Simulation summary

Within rev-vdW-DF2, N/Ir(111) adlayer system with atomic N (cell cross-section 1.03 nm^2) is found to have a mean reaction energy per adsorbate for forming the adlayer from N₂(g), at 13.6 nm⁻² of 0.70 eV and a mean reaction energy per adsorbate for forming the adlayer from N₂(g), at 15.5 nm⁻² of 0.84 eV. The reaction [C6H6N]* + Hf(MeCp)2Me2 → Me* + [C6H6N]Hf(MeCp)2Me (Hf(MeCp)2Me2 = dimethylbis(methylcyclopentadienyl)hafnium) at a full inhibitor layer of aniline (bound by aniline + OH* → C6H6N* + H2O; 4.2 per nm²), less one molecule per cell, on amorphous HfO₂ with 6.7 OH/nm² (supercell area 1.19 nm², p_gas = 10 Pa) was studied in transition-state theory on rev-vdW-DF2//r2SCAN+rVV10 (remark: not checked against measurements; from a constrained structure, not a true saddle; one patch of a glass that a learned potential made; with estimated vibrations), where its log10 of the site-normalised net rate (s⁻¹) at 150 °C, parallel reactions not considered equals -17.8, its log10 of the site-normalised net rate (s⁻¹) at 250 °C, parallel reactions not considered equals -15.0 and its log10 of the site-normalised net rate (s⁻¹) at 350 °C, parallel reactions not considered equals -13.1. A C atom (in CH3Cl3Ta; bonded to 3 H and Ta) of the adsorbed product of the step O-TaCl4* + AlMe3 → O-TaMeCl3* + AlMe2Cl (earlier: TaCl5 binds at O-H and loses Cl as HCl) on α-cristobalite SiO2(101) with 4.9 single silanols per nm² (coverage 0.61 per nm²) was studied in r2SCAN ΔSCF on r2SCAN+rVV10 geometries (remark: its lab check passed, but had no case like this; the product may have lower forms), where its C 1s binding energy (referenced to the vacuum level of the adsorbate-free surface, calibrated to one measured line) equals 289.62 eV. gaseous WO2Et2 (name: diethyldioxotungsten) was studied in binary-encounter-Bethe (BEB) theory on Hartree-Fock orbitals with an ωB97M-V threshold (remark: not checked against measurements; Hartree-Fock's electronic state may differ from DFT's), where its σ_ion (total, electron impact, 100 eV) equals 16.7 Å², its σ_ion (total, electron impact, 200 eV) equals 13.7 Å², its σ_ion (total, electron impact, 500 eV) equals 8.27 Å² and its σ_ion (total, electron impact, 1000 eV) equals 5.07 Å². Within transition-state theory with Eckart tunneling on ωB97M-V//ωB97X-D3(BJ), Pt(PF₃)₃ + Si₂H₆ → Pt(SiH₃)₂(PF₃)₃ (gas phase, oxidative addition) (remark: this method missed its lab check on rates; may be far slower at low pressure) is found to have a log10 of the high-pressure-limit rate constant (cm³ molecule⁻¹ s⁻¹) at 100 °C of -16.8, a log10 of the high-pressure-limit rate constant (cm³ molecule⁻¹ s⁻¹) at 200 °C of -16.4, a log10 of the high-pressure-limit rate constant (cm³ molecule⁻¹ s⁻¹) at 300 °C of -16.0 and a log10 of the high-pressure-limit rate constant (cm³ molecule⁻¹ s⁻¹) at 400 °C of -15.8. the gas-phase reaction AuMe3(thf) → AuMe3 + THF (thf: tetrahydrofuran) was studied in a collision-limit estimate on ωB97M-V//PBE0-D3(BJ) (remark: not checked against measurements), where its maximum possible log10 k∞ at 200 °C, k∞ in s⁻¹ equals 9.7, its maximum possible log10 k∞ at 300 °C, k∞ in s⁻¹ equals 11.2 and its maximum possible log10 k∞ at 400 °C, k∞ in s⁻¹ equals 12.3. cyclo[CH(CH₂CH₃)CH₂CH₂CH₂CH₂CH₂](ads) on Ru(10-15) was studied in rev-vdW-DF2, where its ΔZPVE on adsorption equals -0.08 eV, its net adsorbate charge (Bader partitioning of the electron density) equals 0.00 e, its ΔWF on adsorption, 1.35 nm² per adsorbate equals -0.76 eV and its highest-frequency harmonic mode of the adsorbate equals 3016 1/cm. Within PBEsol on HSE06 geometries, an O vacancy (charge +2; 4.2 Å into the amorphous HfO2 from the interface; nearest its centre are O at 0.1 Å, Hf at 2.0 Å and Hf at 2.1 Å) in a stack of HfO₂/Si(001) interface (remark: atoms' shifts narrowly missed their lab check; one small model of the interface; includes a wider rearrangement of the stack; atoms move off their sites; the defect has rebonded away from its first site; not converged with the cell's size) is found to have a defect-induced O 1s core-level binding-energy shift without final-state effects, for an individual atom 0.1 Å from the defect centre of 0.38 eV, a defect-induced Hf 4f core-level binding-energy shift without final-state effects, for an individual atom 2.0 Å from the defect centre of 0.48 eV, a defect-induced Hf 4f core-level binding-energy shift without final-state effects, for an individual atom 2.1 Å from the defect centre of 0.36 eV, a defect-induced Hf 4f core-level binding-energy shift without final-state effects, for an individual atom 2.2 Å from the defect centre of 0.44 eV, a change in O 1s binding energy on introducing the defect (initial-state model, single atom, lower in value of 2 kinds of site 2.7 Å from the defect centre) of 0.41 eV and a defect-induced chemical shift of the oxygen 1s binding energy (initial state, one atom, higher-valued of 2 environments at 2.7 Å from the defect centre) of 0.84 eV. Within ωB97X-D3(BJ), gaseous Ge(vinyl)3 (name: trivinylgermanium) is found to have a distance from central Ge to ligand C of 1.930 Å and a C-Ge-C bond angle of 113 deg. Within harmonic transition-state theory on rev-vdW-DF2, splitting of CH₂NC* into co-products CH₂* and CN* on the (110) face of molybdenum (remark: this method missed its lab check on barriers) is found to have a base-10 logarithm of the forward reaction rate constant in s⁻¹ at 200 °C of 6.9, a base-10 logarithm of the forward reaction rate constant in s⁻¹ at 300 °C of 8.0, a base-10 logarithm of the forward reaction rate constant in s⁻¹ at 400 °C of 8.8 and a log10 of the reverse rate coefficient in s⁻¹ per surface site at 300 °C, for unit coverages of the reacting species of -4.1. Within HSE06-D3(BJ)//r2SCAN+rVV10, the reaction O-H* + Hf(NO3)4 → O-Hf(NO3)3* + HNO3 on amorphous Al₂O₃ with 7.2 OH/nm² (simulation cell cross-section 1.11 nm²) (remark: r2SCAN+rVV10 missed its lab check on barriers; includes a surface proton's move; one patch of a glass that a learned potential made; other bonds change too; the slab has a lower form) is found to have a reaction barrier from the adsorbed state of 1.08 eV. Within HSE06 on r2SCAN geometries, a Zn atom (neighbours O at 1.92, 1.99, 2.06 and 2.11 Å; H at 1.67 Å; nearest metal Zn at 2.82 Å; 1.67 Å from the defect) at interstitial H (charge 0; as H on metal; nearest metals Zn at 1.7 Å, Zn at 1.7 Å, Ga at 2.7 Å, Zn at 3.1 Å and In at 3.2 Å) in amorphous In-Ga-Zn oxide (In:Ga:Zn = 1:1:2) (remark: a learned potential made the glass; the structure isn't a minimum in HSE06; this form is never the stable one in HSE06) is found to have an atomic s spin population ρs in the PAW sphere of -0.014 electrons, a p-projected spin density integrated over the atomic PAW sphere of 0.006 electrons and an on-site d spin population (PAW sphere) of 0.081 electrons. the reaction TaCp(CO)4(g) + 2 SiH3N(CH3)2(g) → TaSi2(s) + 2 CH3NCH2(g) + 5/3 CH3CCH(g) + 4 CO(g) + 19/6 H2(g) was studied in ωB97M(2) with measured sublimation enthalpies and rev-vdW-DF2's formation energy of the solid (remark: the same calculation in ωB97M-V missed its lab check), where its 298 K reaction enthalpy equals 5.87 eV. An O atom (bonded to 1 Ga and 2 Zn; 2.54 Å from the defect) at an O vacancy (charge 0; the missing O was bonded to 2 Ga and 1 Zn; nearest metals Ga at 1.4 Å, Ga at 1.6 Å, Zn at 2.2 Å, Ga at 3.3 Å and In at 3.3 Å) in amorphous InGaZnO₄ with a low mass density of 5.24 g cm⁻³ was studied in r²SCAN (remark: such values missed their lab check; a learned potential made the glass), where its C_Q (e²qQ/h) of ¹⁷O equals 4.54 MHz and its ηQ equals 0.51. the gas-phase ion-pair formation e⁻ + AuMe(PF3) → AuMe⁺ + PF3⁻ + e⁻ was studied in B2GP-PLYP-D3(BJ)//ωB97X-D3(BJ) (remark: not checked against measurements), where its thermodynamic energy threshold E_thr at 0 K equals 11.31 eV. the reaction Ti(N(CH3)2)(NH2)* → Ti(NH2)* + N(CH3)2* on N/Ti-terminated TiN(100) was studied in optB88-vdW//rev-vdW-DF2 (remark: the same calculation in rev-vdW-DF2 missed its lab check), where its ETS − EIS, with the adsorbed reactant as initial state equals 1.99 eV. Within PBEsol, a single Mo adatom on bare C54-TiSi2(001) (non-reacted adsorption configuration) (remark: the same calculation in r2SCAN+rVV10 missed its lab check; rests on an intact structure that is metastable against reacting with the surface; the thin slab distorts; the surface is metastable, as it has a lower form) is found to have an adatom binding energy Eb, free-atom reference (positive = bound) of 5.03 eV. t-HfO₂ (space group P42/nmc) co-doped with 6.25% Y and 6.25% Gd on cation sites plus 3.12% compensating V_O per O site (relaxed lattice parameters and positions (zero stress), one Hf₂₈Y₂Gd₂O₆₂ SQS, no configurational averaging) was studied in r2SCAN+rVV10 (remark: not checked against measurements; the tetragonal cell is distorted, and is tetragonal only on average), where its Hill-averaged bulk modulus equals 216 GPa and its shear modulus G (VRH) equals 71 GPa. Within ωB97M-V//ωB97X-D3(BJ), gaseous CoHF⁺ (cation of: fluorohydridocobalt) (remark: spin-contaminated) is found to have a multiplicity of the most stable spin state of 3. cyclic CH₂CH₂CH₂CH₂CH₂ adsorbed on Si-terminated CoSi₂(111) was studied in rev-vdW-DF2 (remark: this method missed its lab check), where its adsorbate binding energy (negative = attractive) equals -0.40 eV and its E_form using CH₄ gas and H₂ gas as references equals 3.06 eV. P42/nmc-phase Hf₀.₅Zr₀.₅O₂ whose cation sites are 6.25% Y and whose anion sites are 3.12% F (relaxed lattice parameters and positions (zero stress), one Hf₁₅Zr₁₅Y₂O₆₂F₂ SQS, no configurational averaging) was studied in r²SCAN (remark: the same calculation in r2SCAN+rVV10 missed its lab check; the tetragonal cell is distorted, and is tetragonal only on average; the atoms moved further after the cell was relaxed, which leaves some stress), where its mean static k value at fixed strain equals 40.0, its smallest principal component of the clamped static dielectric tensor equals 19.9, its ε2^S (static, ε1^S ≤ ε2^S ≤ ε3^S, principal values) equals 39.2 and its maximum principal static dielectric constant, strain-clamped equals 60.8. Within DD-PBE0 on HSE06 geometries, B on Si's site next to Pt on Si's site in diamond cubic Si [Fd-3m] (charge 0, spin 1/2, about C3v symmetry, nucleus: Si with 4 Si at 2.36 to 2.37 Å, 5.77 Å from the atom with the most spin, mean of 3 alike) is found to have an atomic spin population (Voronoi partitioning) of 0.011 electrons. the elementary step CoH(PF₂)(PF₃)* → Co(PF₂)(PF₃)* + H* at the Al/Co-terminated (110) surface of CoAl was studied in rev-vdW-DF2 (remark: this method puts whole depositions too far uphill), where its reaction energy at infinite separation of the adsorbed species equals 0.00 eV. the elementary step Hf(NH₂)I₂* → Hf(NH₂)I* + I* at the Hf/N-terminated (100) surface of HfN was studied in RPBE//rev-vdW-DF2, where its ETS − EIS, with the adsorbed reactant as initial state equals 0.09 eV.